Computed values

Ti5In4Al in No. 123, (101) slab, 11.6 Å thin film by PBEsol → surface energy σ 1.74 J/m²
SrGe2As2 in R-3m, sheet, 1 layer by r2SCAN+rVV10 → E_f -0.34 eV atom⁻¹
Hf5NbB4 in P4/m by PET-OMat-S (machine-learned potential) → polycrystalline shear modulus in the Voigt-Reuss-Hill approximation 88.49 GPa, isotropic Young's modulus in the Voigt–Reuss–Hill (VRH) scheme 225.4 GPa, ω_max(Γ) of the simulation cell 590.3 cm^-1, ΔE_mix vs. P4/mbm Nb3B2 and P4/mbm Hf3B2 -10.21 meV per atom, Voigt-Reuss-Hill Poisson ratio ν_VRH 0.273, longitudinal wave velocity of the polycrystalline aggregate 4.878 km/s
Na2TiTeO6 in R-3, (11-20) surface, 8.1 Å film by HISS → theoretical lowest direct bandgap 4.435 eV
MnCu2Zn6 in No. 12 by PBEsol (remark: not the ground state) → mean atomic volume 13.0 A^3/atom
CoPTe in No. 29, (010) slab, 17.4 Å thin film by WC → E_vac − E_CBM 4.57 eV
Sn7ZnO8 in No. 38 by HISS → theoretical largest eigenvalue gap in the neighborhood of the Fermi level 1.426 eV, theoretical energy gap between occupied and unoccupied states 1.426 eV
Cd2HgC3N6 in No. 12 by PET-OMat-S (machine-learned potential) → ω_max(Γ) of the simulation cell 1997 cm^-1